Calculated properties

crystal, symmetry, method, remark, result
BaZn3(NH2)3ClF4, P1, r2SCAN meta-GGA, -, self-trapping energy for holes 1.30 eV; self-trapped hole (STH) level above Ev 2.67 eV
Mg5Zn14ScO(OH)20F19, P1, r2SCAN meta-GGA, -, self-trapping energy for holes 1.30 eV; self-trapped hole (STH) level above Ev 2.84 eV
Rb2MgHfO2F4, P4/mmm, r2SCAN meta-GGA, -, self-trapping energy for holes 0.56 eV; self-trapped hole (STH) level above Ev 1.67 eV
Na3ScBr6, P2_1/c, r²SCAN+rVV10, -, self-trapping energy for holes 0.72 eV; self-trapped hole (STH) level above Ev 2.02 eV
Cs2InAlO4, I-4, r2SCAN meta-GGA, -, self-trapping energy for holes 0.61 eV; self-trapped hole (STH) level above Ev 1.60 eV
K3Cu(CN)4 (potassium tetracyanocuprate(I)), R3c, r²SCAN+rVV10, -, self-trapping energy for holes 0.87 eV; self-trapped hole (STH) level above Ev 2.01 eV
farringtonite trimagnesium phosphate, P2_1/c, r2SCAN meta-GGA, -, self-trapping energy for holes 1.01 eV; self-trapped hole (STH) level above Ev 2.74 eV; depth of the self-trapped hole level on O 2.74 eV
Cd2SnSiP4, I-4, r2SCAN meta-GGA, no self-trapped carrier was found, self-trapping energy for holes 0.00 eV
Cs2C2O4, Pbam, r2SCAN meta-GGA, -, self-trapping energy for holes 1.28 eV; self-trapped hole (STH) level above Ev 3.16 eV
Zr2TiO6, P4_2/mnm, r2SCAN meta-GGA, -, self-trapping energy for holes 0.32 eV; self-trapped hole (STH) level above Ev 1.42 eV
Na2TeO3 (sodium tellurite), P2_1/c, r²SCAN+rVV10, -, self-trapping energy for holes 0.26 eV; self-trapped hole (STH) level above Ev 1.24 eV
Na6LiAl3Ge2O12, P1, r2SCAN meta-GGA, -, self-trapping energy for holes 1.23 eV; self-trapped hole (STH) level above Ev 2.59 eV
CaSi(BO3)2, R-3, r2SCAN meta-GGA, -, self-trapping energy for holes 0.95 eV; self-trapped hole (STH) level above Ev 2.38 eV
Cs6Ta5Nb(O2)F34, P1, r²SCAN+rVV10, -, self-trapping energy for holes 2.17 eV; self-trapped hole (STH) level above Ev 4.08 eV
Cs2GaAlTi2O8, P21, r2SCAN meta-GGA, -, self-trapping energy for holes 0.70 eV; self-trapped hole (STH) level above Ev 1.74 eV
BeGaSiN3, P21, r2SCAN meta-GGA, -, self-trapping energy for holes 0.10 eV; self-trapped hole (STH) level above Ev 1.07 eV